Computed values

We ran PET-OMat-S (machine-learned potential) on MgO4Zn3 in Cm, #8 (Cm configuration) and found that its E − E(Pm order, 38% unlike pairs) is -0.470 meV per atom.

When Ga3AlN4 in Pm (Pm order with 42% unlike pairs) is calculated with DFT-LDA (remark: doubtful: it includes the strain energy of another functional's geometry), the E − E(Pm order, 38% unlike pairs) is 0.220 meV per atom.